Computed values

r2SCAN-D4/SMD//B3LYP-D4 gives the aqueous cleavage of the Ge-Ge bond of Ge(GeH3)(OH)2-GeH3 (a cluster model of germanium) by OH⁻ (no further explicit waters, etchant at 1 mol/L, associative path) (remark: this method missed its lab check; with so few waters the separated reactants lie too high, so the etchant seems too reactive) a ΔG_RC relative to isolated reactants (T = 25 °C) of -37.1 kJ/mol, a first transition-state free energy with respect to infinitely separated reactants (germanium–oxygen bond formation and hydrogen transfer, 25 °C) of -0.3 kJ/mol, a free-energy difference at 25 °C (first intermediate, an adduct, minus separated reactants) of -24.0 kJ/mol, a Gibbs free energy ΔG at 25 °C of the second transition state, in which the Ge–Ge bond breaks, referenced to infinitely separated reactants of -9.5 kJ/mol, a G(INT2) − G(separated reactants) at 25 °C (bond broken, new group on the center) of -16.3 kJ/mol and a free energy of the third activated complex (H transfer) relative to the sum of the individual reactant free energies at 25 °C of 5.6 kJ/mol.
ωB97M-V/SMD//B3LYP-D4 predicts that the aqueous reaction Si(CH₃)₃-OH + H2O (Si–O cleavage, low-k organosilicate cluster model) (in neat water with 3 additional explicit waters, direct route without adduct formation) (remark: this method missed its lab check) has a ΔG_RC relative to isolated reactants (T = 25 °C) of 17.1 kJ/mol, a G(TS) − G(separated reactants) at 25 °C for forming Si-O, breaking Si-O and transferring 4 H of 155.2 kJ/mol and a relative Gibbs energy of the post-reaction complex (25 °C, separated reactants as zero) of 15.5 kJ/mol.
ωB97M-V/C-PCM//B3LYP-D4 gives the reaction of the SiGe model cluster Ge(SiH₃)₃-SiH₃ with HF₂⁻ and NH₄⁺ in water that breaks the Ge–Si bond (direct mechanism with no adduct intermediate, 3 additional explicit waters, preformed etchant complex at 1 mol/L) (remark: this method missed its lab check) a ΔG_RC relative to isolated reactants (T = 25 °C) of 38.6 kJ/mol, a Gibbs energy of the transition state relative to the separated reactants (Ge-F forms, Si-F forms, Ge-Si breaks and H transfer, 25 °C) of 191.5 kJ/mol and a relative Gibbs energy of the post-reaction complex (25 °C, separated reactants as zero) of 43.3 kJ/mol.
LC-ωPBE-D3(BJ)/SMD//B3LYP-D4 predicts that HCl-mediated Sc–N bond scission in the ScN model cluster ScF₂(H₂O)-NHSc(OH)₂(H₂O) in water (microsolvated by 3 additional H2O, c(preassociated etchant) = 1 mol/L, entering ligand first adds to the metal center) (remark: this method missed its lab check; includes the metal's uptake of water; the metal may hold too few waters; forms with a further bridge, which can be much lower, were left out) has a ΔG_RC relative to isolated reactants (T = 25 °C) of -120.4 kJ/mol, a free energy of the Sc–Cl bond-forming transition state TS1 relative to the isolated reactants at 25 °C of -100.9 kJ/mol, a ΔG of the intermediate vs. separated reactants (bond intact, new ligand other than H2O on the metal, 25 °C) of -128.2 kJ/mol, a Gibbs energy of the Sc–N cleavage/H-transfer transition state TS2 at 25 °C relative to the reactants at infinite separation of -72.4 kJ/mol and a relative Gibbs energy of the post-reaction complex (25 °C, separated reactants as zero) of -182.7 kJ/mol.
LC-ωPBE-D3(BJ)/SMD//B3LYP-D4 gives the aqueous CH3C(O)OOH oxidation of Si-C in Si(OH)F₂-CH₃, a cluster model for low-k organosilicate glass (1 M etchant, +3 explicit H2O, multi-step oxidation) (remark: this method missed its lab check) a ΔG_RC relative to isolated reactants (T = 25 °C) of 22.5 kJ/mol, a Gibbs energy of the first transition state relative to the separated reactants (2 Si-O bonds form and 3 H transfers, 25 °C) of 96.2 kJ/mol, a ΔG(separated reactants → intermediate adduct) at 25 °C of 54.0 kJ/mol, a Gibbs energy of the second transition state relative to the separated reactants (C-O forms, Si-C breaks and O-O breaks, 25 °C) of 156.6 kJ/mol and a relative Gibbs energy of the post-reaction complex (25 °C, separated reactants as zero) of -315.3 kJ/mol.
r2SCAN-D4/SMD//B3LYP-D4 gives Si–O bond breaking in SiF₃-OSn(OH)₃ (a cluster representing tin silicate) via H₃O⁺-assisted hydrolysis in water (extra explicit waters: 3, etchant: 1 M, mechanism: associative) (remark: this method missed its lab check; includes the metal's uptake of water; the metal may hold too few waters; forms with a further bridge, which can be much lower, were left out) a ΔG_RC relative to isolated reactants (T = 25 °C) of -37.4 kJ/mol, a first transition-state free energy with respect to infinitely separated reactants (silicon–oxygen bond formation and hydrogen transfer, 25 °C) of -16.8 kJ/mol, a free-energy difference at 25 °C (first intermediate, an adduct, minus separated reactants) of -26.6 kJ/mol, a Gibbs free energy of the second intermediate (adduct) relative to the separated reactants at 25 °C of -24.3 kJ/mol, a G(TS3, Si-O breaking) − ΣG(isolated reactants) at 25 °C of -10.5 kJ/mol and a relative Gibbs energy of the post-reaction complex (25 °C, separated reactants as zero) of -22.6 kJ/mol.
PBE0-D3(BJ)/SMD//B3LYP-D4 gives the aqueous-phase reaction Si(OH)₃-Si(SiH₃)(GeH₃)₂ + OH⁻ (Si–Si cleavage, SiGe cluster model) (extra explicit waters: 3, etchant: 1 M, mechanism: associative) (remark: this method missed its lab check) a ΔG_RC relative to isolated reactants (T = 25 °C) of -22.7 kJ/mol, a first transition-state free energy with respect to infinitely separated reactants (silicon–oxygen bond formation and hydrogen transfer, 25 °C) of 39.6 kJ/mol, a free-energy difference at 25 °C (first intermediate, an adduct, minus separated reactants) of 13.4 kJ/mol, a G(INT2) − G(separated reactants) at 25 °C (bond broken, new group on the center) of -47.1 kJ/mol, a free energy of the third activated complex (H transfer) relative to the sum of the individual reactant free energies at 25 °C of -26.5 kJ/mol and a relative Gibbs energy of the post-reaction complex (25 °C, separated reactants as zero) of -86.5 kJ/mol.
LC-ωPBE-D3(BJ)/SMD//B3LYP-D4 predicts that the Ge(SiH₃)₃-OH + OH⁻ Ge-O bond-cleavage step in water, on a cluster model of SiGe (extra explicit waters: 3, etchant: 1 M, mechanism: associative) (remark: this method missed its lab check) has a ΔG_RC relative to isolated reactants (T = 25 °C) of 10.9 kJ/mol, a first transition-state free energy with respect to infinitely separated reactants (germanium–oxygen bond formation and hydrogen transfer, 25 °C) of 33.3 kJ/mol, a ΔG(separated reactants → intermediate adduct) at 25 °C of 30.0 kJ/mol, a Gibbs energy of the Ge–O cleavage/H-transfer transition state TS2 at 25 °C relative to the reactants at infinite separation of 32.3 kJ/mol and a relative Gibbs energy of the post-reaction complex (25 °C, separated reactants as zero) of 9.7 kJ/mol.
ωB97M-V/C-PCM//B3LYP-D4 predicts that OH⁻/N(CH₃)₄⁺ attack on the Si–O bond of Si(NH₂)₃–OSiH₃ (SiON cluster model) in water (explicit solvation by 3 extra waters, 1 molar etchant in preassociated form, associative channel) (remark: this method missed its lab check) has a ΔG_RC relative to isolated reactants (T = 25 °C) of 33.4 kJ/mol, a first transition-state free energy with respect to infinitely separated reactants (silicon–oxygen bond formation and hydrogen transfer, 25 °C) of 58.0 kJ/mol, a ΔG(separated reactants → intermediate adduct) at 25 °C of 14.9 kJ/mol, a Gibbs energy at 25 °C of the second transition state, where the silicon–oxygen bond breaks, referenced to infinitely separated reactants of 39.0 kJ/mol and a relative Gibbs energy of the post-reaction complex (25 °C, separated reactants as zero) of -8.4 kJ/mol.
ωB97M-V/SMD//B3LYP-D4 predicts that aqueous Si-Ge scission with F⁻ as the etching species (Si(GeH₃)(OH)₂-GeH₃ cluster for SiGe) (extra explicit waters: 2, etchant: 1 M, mechanism: associative) (remark: this method missed its lab check) has a ΔG_RC relative to isolated reactants (T = 25 °C) of 0.3 kJ/mol, a free energy of the Si–F bond-forming transition state TS1 relative to the isolated reactants at 25 °C of 18.7 kJ/mol, a free-energy difference at 25 °C (first intermediate, an adduct, minus separated reactants) of 6.1 kJ/mol, a Gibbs energy at 25 °C of the second transition state, where the silicon–germanium bond breaks, referenced to infinitely separated reactants of 8.6 kJ/mol, a G(INT2) − G(separated reactants) at 25 °C (bond broken, new group on the center) of -10.9 kJ/mol and a free energy of the third activated complex (H transfer) relative to the sum of the individual reactant free energies at 25 °C of 0.5 kJ/mol.
LC-ωPBE-D3(BJ)/SMD//B3LYP-D4 gives Si–O bond cleavage in Si(OSiH₃)(OH)₂-OSiH₃ (a cluster model of SiO₂) by HF₂⁻ in aqueous solution (extra explicit waters: 2, etchant: 1 M, mechanism: associative) (remark: this method missed its lab check) a ΔG_RC relative to isolated reactants (T = 25 °C) of 15.9 kJ/mol, a free energy of the Si–F bond-forming transition state TS1 relative to the isolated reactants at 25 °C of 51.6 kJ/mol, a free-energy difference at 25 °C (first intermediate, an adduct, minus separated reactants) of 37.9 kJ/mol, a Gibbs free energy of the second intermediate (adduct) relative to the separated reactants at 25 °C of 41.0 kJ/mol, a G(TS3, Si-O breaking) − ΣG(isolated reactants) at 25 °C of 46.3 kJ/mol and a relative Gibbs energy of the post-reaction complex (25 °C, separated reactants as zero) of 19.4 kJ/mol.
r2SCAN-D4/SMD//B3LYP-D4 predicts that the aqueous cleavage of the Si-O bond of Si(OSi(OH)3)(OH)2-OSi(OH)3 (a cluster model of SiO2) by water (helped by H3PO4) (extra explicit waters: 3, etchant: 1 M, mechanism: associative) (remark: this method missed its lab check) has a ΔG_RC relative to isolated reactants (T = 25 °C) of -9.2 kJ/mol, a ΔG(separated reactants → intermediate adduct) at 25 °C of 44.7 kJ/mol, a ΔG‡ of TS2 (Si–O scission with 2 H transfers, 25 °C) measured from the separated reactants of 58.6 kJ/mol and a relative Gibbs energy of the post-reaction complex (25 °C, separated reactants as zero) of 6.6 kJ/mol.
r2SCAN-D4/SMD//B3LYP-D4 gives HF/HCl attack on the Si–N bond of Si(OSiH₃)(NH₂)₂–NHSiH₃ (SiON cluster model) in water (explicit solvation by 3 extra waters, 1 molar etchant in preassociated form, associative channel) (remark: this method missed its lab check) a ΔG_RC relative to isolated reactants (T = 25 °C) of -31.4 kJ/mol, a G_rel of the 1st TS (Si–F formation with 4-fold H transfer, 25 °C, separated reactants as reference) of -10.8 kJ/mol, a free-energy difference at 25 °C (first intermediate, an adduct, minus separated reactants) of -91.8 kJ/mol, a Gibbs free energy of TS2 (Si–O bond formation) relative to the separated reactants at 25 °C of -61.4 kJ/mol, a Gibbs free energy of the second intermediate (adduct) relative to the separated reactants at 25 °C of -95.5 kJ/mol and a Gibbs free energy change at 25 °C from the separated reactants to the third transition state (3 H transfers) of -75.9 kJ/mol.
LC-ωPBE-D3(BJ)/SMD//B3LYP-D4 gives the aqueous cleavage of the Si-N bond of Si(NH2)3-NH2 (a cluster model of silicon nitride) by HF2⁻ (2 further explicit waters, etchant at 1 mol/L, associative path) (remark: this method missed its lab check) a ΔG_RC relative to isolated reactants (T = 25 °C) of 21.1 kJ/mol, a free energy of the Si–F bond-forming transition state TS1 relative to the isolated reactants at 25 °C of 43.2 kJ/mol, a free-energy difference at 25 °C (first intermediate, an adduct, minus separated reactants) of -18.3 kJ/mol, a Gibbs free energy of the second intermediate (adduct) relative to the separated reactants at 25 °C of -17.6 kJ/mol, a Gibbs energy at 25 °C of the second transition state, where the silicon–nitrogen bond breaks, referenced to infinitely separated reactants of 11.8 kJ/mol and a relative Gibbs energy of the post-reaction complex (25 °C, separated reactants as zero) of -56.0 kJ/mol.
DLPNO-CCSD(T)/CBS//B3LYP-D4 plus ωB97M-V/SMD solvation gives aqueous Si-Si bond oxidation by H₂O₂ with added NH₃ in the SiHF₂-SiH₃ cluster used to model silicon (+3 explicit H2O, [preassociated etchant] = 1 M, stepwise oxidation) (remark: this method missed its lab check) a ΔG_RC relative to isolated reactants (T = 25 °C) of 29.7 kJ/mol, a first transition-state free energy with respect to infinitely separated reactants (silicon–oxygen bond formation and hydrogen transfer, 25 °C) of 38.0 kJ/mol, a ΔG(separated reactants → intermediate adduct) at 25 °C of -7.6 kJ/mol, a second transition-state free energy at 25 °C for silicon–oxygen bond formation with hydrogen transfer and cleavage of the Si–Si and O–O bonds, referenced to infinitely separated reactants of 12.4 kJ/mol and a relative Gibbs energy of the post-reaction complex (25 °C, separated reactants as zero) of -570.7 kJ/mol.
ωB97M-V/SMD//B3LYP-D4 predicts that the aqueous cleavage of the Si-O bond of Si(OH)2-O in the ring Si(OH)2O(SiH2O)2 (a cluster model of strained SiO2) by HO2⁻ (keeping its O-O bond) (3 further explicit waters, etchant at 1 mol/L, associative path) (remark: this method missed its lab check) has a ΔG_RC relative to isolated reactants (T = 25 °C) of -21.8 kJ/mol, a free energy of the Si–O bond-forming transition state TS1 relative to the isolated reactants at 25 °C of 23.9 kJ/mol, a ΔG(separated reactants → intermediate adduct) at 25 °C of -3.8 kJ/mol, a Gibbs energy at 25 °C of the second transition state, where the silicon–oxygen bond breaks, referenced to infinitely separated reactants of 29.7 kJ/mol and a relative Gibbs energy of the post-reaction complex (25 °C, separated reactants as zero) of -11.9 kJ/mol.
LC-ωPBE-D3(BJ)/SMD//B3LYP-D4 gives the Al-O bond-breaking step in wet etching of Al₂O₃ (modeled by the Al(OH)F(H₂O)-OAl(OH)₂(H₂O) cluster) by liquid water (extra explicit H2O: 3, medium: pure water, reaction: hydrolysis) (remark: this method missed its lab check; includes the metal's uptake of water; the metal may hold too few waters; forms with a further bridge, which can be much lower, were left out) a ΔG_RC relative to isolated reactants (T = 25 °C) of -21.9 kJ/mol and a relative Gibbs energy of the post-reaction complex (25 °C, separated reactants as zero) of -9.0 kJ/mol.
ωB97M-V/C-PCM//B3LYP-D4 gives the aqueous cleavage of the Si-H bond of Si-H at a corner of a ten-atom cage cut from silicon and capped with H, as on a (111) face (a cluster model of silicon) by OH⁻ with N(CH3)4⁺ (explicit solvation by 3 extra waters, 1 molar etchant in preassociated form, associative channel) (remark: this method missed its lab check) a ΔG_RC relative to isolated reactants (T = 25 °C) of 37.8 kJ/mol, a free energy of the Si–O bond-forming transition state TS1 relative to the isolated reactants at 25 °C of 46.6 kJ/mol, a free-energy difference at 25 °C (first intermediate, an adduct, minus separated reactants) of 9.3 kJ/mol, a Gibbs energy at 25 °C of the second transition state, where the silicon–hydrogen bond breaks, referenced to infinitely separated reactants of 72.7 kJ/mol, a G(INT2) − G(separated reactants) at 25 °C (bond broken, new group on the center) of 56.4 kJ/mol and a relative Gibbs energy of the post-reaction complex (25 °C, separated reactants as zero) of -71.5 kJ/mol.
DLPNO-CCSD(T)/CBS//B3LYP-D4 plus ωB97M-V/SMD solvation predicts that cleavage of the Si–C bond in Si(OH)₃-CH₃, a molecular model of low-k organosilicate glass, by aqueous HF (extra explicit waters: 2, etchant: 1 M, mechanism: associative) (remark: this method missed its lab check) has a ΔG_RC relative to isolated reactants (T = 25 °C) of 26.0 kJ/mol, a G_rel of the 1st TS (Si–F formation with 2-fold H transfer, 25 °C, separated reactants as reference) of 86.3 kJ/mol, a ΔG(separated reactants → intermediate adduct) at 25 °C of 79.2 kJ/mol, a ΔG of TS2 vs. separated reactants (Si–C cleavage + H transfer, 25 °C) of 179.2 kJ/mol and a relative Gibbs energy of the post-reaction complex (25 °C, separated reactants as zero) of -97.1 kJ/mol.
PBE0-D3(BJ)/SMD//B3LYP-D4 predicts that the aqueous cleavage of the Sc-O bond of ScCl2(H2O)-OSc(OH)2(H2O) (a cluster model of Sc2O3) by HF (3 further explicit waters, etchant at 1 mol/L, a path on which the metal first binds the new group) (remark: this method missed its lab check; includes the metal's uptake of water; the metal may hold too few waters; forms with a further bridge, which can be much lower, were left out) has a ΔG_RC relative to isolated reactants (T = 25 °C) of -80.2 kJ/mol, a free energy of the Sc–F bond-forming transition state TS1 relative to the isolated reactants at 25 °C of -52.7 kJ/mol, a ΔG of the intermediate vs. separated reactants (bond intact, new ligand other than H2O on the metal, 25 °C) of -123.9 kJ/mol, a Gibbs energy at 25 °C of the second transition state, where the scandium–oxygen bond breaks, referenced to infinitely separated reactants of -75.4 kJ/mol and a relative Gibbs energy of the post-reaction complex (25 °C, separated reactants as zero) of -93.7 kJ/mol.
DLPNO-CCSD(T)/CBS//B3LYP-D4 plus ωB97M-V/SMD solvation gives the aqueous oxidation of the Si-H bond of Si(SiH3)F2-H (a cluster model of silicon) by ClO⁻ (3 further explicit waters, etchant at 1 mol/L, multistep oxidation) (remark: this method missed its lab check) a ΔG_RC relative to isolated reactants (T = 25 °C) of 34.0 kJ/mol, a ΔG(separated reactants → intermediate adduct) at 25 °C of -11.0 kJ/mol, a free energy of the second transition state with respect to the isolated reactants, H–O bond making, Si–H bond breaking and O–Cl bond breaking, 25 °C of 34.9 kJ/mol and a relative Gibbs energy of the post-reaction complex (25 °C, separated reactants as zero) of -420.4 kJ/mol.
r2SCAN-D4/SMD//B3LYP-D4 gives Sc–O bond cleavage in ScF₂(H₂O)-OSc(OH)₂(H₂O) (a cluster model of Sc₂O₃) by HF₂⁻ in aqueous solution (1 M etchant, 3 more waters treated explicitly, bond from the metal to the incoming group forms first) (remark: this method missed its lab check; includes the metal's uptake of water; the metal may hold too few waters; forms with a further bridge, which can be much lower, were left out) a ΔG_RC relative to isolated reactants (T = 25 °C) of -96.8 kJ/mol, a free energy of the Sc–F bond-forming transition state TS1 relative to the isolated reactants at 25 °C of -68.5 kJ/mol, a ΔG for forming the first intermediate, with the bond unbroken and a new non-water ligand on the metal, from the separate reactants at 25 °C of -125.6 kJ/mol, a Gibbs free energy of TS2 (Sc–F bond formation) relative to the separated reactants at 25 °C of -100.2 kJ/mol, a Gibbs energy of the 2nd intermediate with respect to the infinitely separated reactants at 25 °C (bond retained, new group other than water coordinated to the metal) of -141.1 kJ/mol and a Gibbs free energy change at 25 °C from the separated reactants to the third transition state (2 H transfers) of -115.2 kJ/mol.
DLPNO-CCSD(T)/CBS//B3LYP-D4 plus ωB97M-V/SMD solvation predicts that aqueous-phase HF₂⁻ attack cleaving the B–O linkage of a B(OH)₂-OSi(OH)₃ cluster representing borosilicate glass (no explicit water beyond the model, etchant concentration 1 mol·L⁻¹, associative mechanism) (remark: this method missed its lab check; with so few waters the separated reactants lie too high, so the etchant seems too reactive) has a ΔG_RC relative to isolated reactants (T = 25 °C) of -11.2 kJ/mol, a first transition-state free energy with respect to infinitely separated reactants (boron–fluorine bond formation and hydrogen transfer, 25 °C) of 21.2 kJ/mol, a ΔG(separated reactants → intermediate adduct) at 25 °C of -13.8 kJ/mol, a Gibbs energy of the B–O cleavage/H-transfer transition state TS2 at 25 °C relative to the reactants at infinite separation of 45.6 kJ/mol and a relative Gibbs energy of the post-reaction complex (25 °C, separated reactants as zero) of -34.1 kJ/mol.
LC-ωPBE-D3(BJ)/SMD//B3LYP-D4 predicts that the aqueous cleavage of the Ti-N bond of TiF3-NHTi(OH)3 (a cluster model of the oxidised surface of a nitride of Ti) by HCl (3 further explicit waters, etchant at 1 mol/L, its parts already together, a path on which the metal first binds the new group) (remark: this method missed its lab check; includes the metal's uptake of water; the metal may hold too few waters; forms with a further bridge, which can be much lower, were left out) has a ΔG_RC relative to isolated reactants (T = 25 °C) of -91.5 kJ/mol, a free energy of the Ti–Cl bond-forming transition state TS1 relative to the isolated reactants at 25 °C of -60.7 kJ/mol, a ΔG of the intermediate vs. separated reactants (bond intact, new ligand other than H2O on the metal, 25 °C) of -88.6 kJ/mol, a Gibbs energy at 25 °C of the second transition state, where the titanium–nitrogen bond breaks, referenced to infinitely separated reactants of -46.4 kJ/mol and a relative Gibbs energy of the post-reaction complex (25 °C, separated reactants as zero) of -148.4 kJ/mol.
ωB97M-V/SMD//B3LYP-D4 predicts that the aqueous cleavage of the Si-Ge bond of SiH2(OH)-GeH3 (a cluster model of SiGe) by F⁻ with NH4⁺ (3 further explicit waters, etchant at 1 mol/L, its parts already together, associative path) (remark: this method missed its lab check) has a ΔG_RC relative to isolated reactants (T = 25 °C) of 17.7 kJ/mol, a free energy of the Si–F bond-forming transition state TS1 relative to the isolated reactants at 25 °C of 37.5 kJ/mol, a free-energy difference at 25 °C (first intermediate, an adduct, minus separated reactants) of 28.8 kJ/mol, a Gibbs energy at 25 °C of the second transition state, where the silicon–germanium bond breaks, referenced to infinitely separated reactants of 33.6 kJ/mol, a G(INT2) − G(separated reactants) at 25 °C (bond broken, new group on the center) of 21.2 kJ/mol and a free energy of the third activated complex (H transfer) relative to the sum of the individual reactant free energies at 25 °C of 23.5 kJ/mol.
PBE0-D3(BJ)/SMD//B3LYP-D4 gives the aqueous oxidation of the Ge-Ge bond of Ge(OGeH3)2(GeH3)-GeH3 (a cluster model of germanium under its native oxide) by peracetic acid (3 further explicit waters, etchant at 1 mol/L, multistep oxidation) (remark: this method missed its lab check) a ΔG_RC relative to isolated reactants (T = 25 °C) of 10.8 kJ/mol, a G_rel of the 1st TS (Ge–O formation with 4-fold H transfer, 25 °C, separated reactants as reference) of 69.4 kJ/mol, a ΔG(separated reactants → intermediate adduct) at 25 °C of 36.8 kJ/mol, a Gibbs energy of the second transition state relative to the separated reactants, 2 Ge-O bonds form, Ge-Ge breaks and O-O breaks, 25 °C of 87.3 kJ/mol and a relative Gibbs energy of the post-reaction complex (25 °C, separated reactants as zero) of -354.2 kJ/mol.
ωB97M-V/SMD//B3LYP-D4 gives the aqueous cleavage of the Si-O bond of Si(OH)2F-OSiH3 (a cluster model of SiO2) by F⁻ (6 further explicit waters, etchant at 1 mol/L, associative path) (remark: this method missed its lab check) a ΔG_RC relative to isolated reactants (T = 25 °C) of 1.0 kJ/mol, a free energy of the Si–F bond-forming transition state TS1 relative to the isolated reactants at 25 °C of 22.6 kJ/mol, a ΔG(separated reactants → intermediate adduct) at 25 °C of -6.6 kJ/mol, a Gibbs energy at 25 °C of the second transition state, where the silicon–oxygen bond breaks, referenced to infinitely separated reactants of 56.2 kJ/mol and a relative Gibbs energy of the post-reaction complex (25 °C, separated reactants as zero) of 18.1 kJ/mol.
LC-ωPBE-D3(BJ)/SMD//B3LYP-D4 predicts that the aqueous-phase oxidation of Ge(OH)₃-SiH₃ at its Ge-Si bond by a peracetic acid/HF mixture (SiGe cluster model) (+3 explicit H2O, [preassociated etchant] = 1 M, stepwise oxidation) (remark: this method missed its lab check) has a ΔG_RC relative to isolated reactants (T = 25 °C) of 20.8 kJ/mol, a free energy of the Ge–F bond-forming transition state TS1 relative to the isolated reactants at 25 °C of 55.8 kJ/mol, a free-energy difference at 25 °C (first intermediate, an adduct, minus separated reactants) of 37.6 kJ/mol, a Gibbs energy of the second transition state relative to the separated reactants (Si-F forms and Ge-F breaks, 25 °C) of 65.1 kJ/mol, a G(INT2) − G(separated reactants), bond intact, 25 °C of 50.9 kJ/mol and a Gibbs energy of the third intermediate relative to the separated reactants (with the bond whole, 25 °C) of 48.3 kJ/mol.
ωB97M-V/SMD//B3LYP-D4 gives the aqueous cleavage of the Ti-N bond of Ti(OH)3-NHTi(OH)3 (a cluster model of the oxidised surface of a nitride of Ti) by acetic acid (1 M etchant, 3 more waters treated explicitly, bond from the metal to the incoming group forms first) (remark: this method missed its lab check; includes the metal's uptake of water; the metal may hold too few waters; forms with a further bridge, which can be much lower, were left out) a ΔG_RC relative to isolated reactants (T = 25 °C) of -42.7 kJ/mol, a free energy of the Ti–O bond-forming transition state TS1 relative to the isolated reactants at 25 °C of -17.1 kJ/mol, a ΔG of the intermediate vs. separated reactants (bond intact, new ligand other than H2O on the metal, 25 °C) of -47.2 kJ/mol and a relative Gibbs energy of the post-reaction complex (25 °C, separated reactants as zero) of -99.9 kJ/mol.
r2SCAN-D4/SMD//B3LYP-D4 gives Al–P bond scission in Al(OH)₂(H₂O)-PH₂, a molecular model of AlP, via acidic hydrolysis with H₃O⁺ in water (hydrolysis in 1 M etchant with 3 extra explicit solvent waters) (remark: this method missed its lab check; includes the metal's uptake of water; the metal may hold too few waters) a ΔG_RC relative to isolated reactants (T = 25 °C) of -18.0 kJ/mol, a TS1 free energy relative to the separate reactants at 25 °C (2 H transfers) of 10.3 kJ/mol, a Gibbs energy of the reaction intermediate referenced to the infinitely separated reactants (bond still intact, nothing newly coordinated to the metal except water, 25 °C) of -66.0 kJ/mol and a relative Gibbs energy of the post-reaction complex (25 °C, separated reactants as zero) of -90.1 kJ/mol.
LC-ωPBE-D3(BJ)/SMD//B3LYP-D4 gives the aqueous cleavage of the Si-N bond of SiF3-N(CH3)2 (a cluster model of SiCN) by F⁻ (3 further explicit waters, etchant at 1 mol/L, associative path) (remark: this method missed its lab check) a ΔG_RC relative to isolated reactants (T = 25 °C) of 42.6 kJ/mol, a free-energy difference at 25 °C (first intermediate, an adduct, minus separated reactants) of -4.5 kJ/mol, a Gibbs free energy of the second intermediate (adduct) relative to the separated reactants at 25 °C of 21.1 kJ/mol, a ΔG(separated reactants → adduct IM3) at 25 °C of -71.6 kJ/mol, a ΔG(isolated reactants → Si–N cleavage TS4) at 25 °C of -31.2 kJ/mol and a relative Gibbs energy of the post-reaction complex (25 °C, separated reactants as zero) of -76.7 kJ/mol.
LC-ωPBE-D3(BJ)/SMD//B3LYP-D4 predicts that HF-mediated In–O bond scission in the In₂O₃ model cluster In(OH)F(H₂O)-OIn(OH)₂(H₂O) in water (1 M etchant, 3 more waters treated explicitly, bond from the metal to the incoming group forms first) (remark: this method missed its lab check; includes the metal's uptake of water; the metal may hold too few waters; forms with a further bridge, which can be much lower, were left out) has a ΔG_RC relative to isolated reactants (T = 25 °C) of -75.4 kJ/mol, a free energy of the In–F bond-forming transition state TS1 relative to the isolated reactants at 25 °C of -34.3 kJ/mol and a relative Gibbs energy of the post-reaction complex (25 °C, separated reactants as zero) of -61.9 kJ/mol.